crystal & symmetry & functional & mean atomic volume [A^3/atom] \\
\hline
Ru$_{2}$SrO$_{6}$ & P-31m & HSE06 & 13.6 \\